Computed values

monoclinic hafnium oxide (P2_1/c), Sn_Hf-Sn_Hf complex, most stable geometry for each charge state / HSEsol (remark: not checked against measurements) / lowest diagonal component of the elastic dipole tensor in its principal axes, for charge state -2 and a Fermi level at the valence band edge (positive if it swells the crystal) 14.3 eV / P2 (principal elastic dipole components ordered P1 ≤ P2 ≤ P3, positive = expansive), q = -2, EF = E_VBM 20.1 eV / highest elastic dipole principal value for the defect with charge -2, Fermi level at the top of the valence band (expansion positive) 32.4 eV
amorphous SiO2 with 4.1 OH/nm², band of the rock of CH3 bonded to O (mixed with the O-C stretch of CH3 bonded to O; 5 modes per cell) at the reacting site after the step O-H* + O-Hf(OMe)3* → (O)2Hf(OMe)2* + MeOH (earlier: Hf(OMe)4 monomer binds at O-H and loses OMe as MeOH), 1.5 nm² per periodic cell / r2SCAN+rVV10 (remark: not checked against measurements; one small patch, and a learned potential made the glass; the product may have lower forms) / infrared intensity per cell for polarization perpendicular to the surface 35 km/mol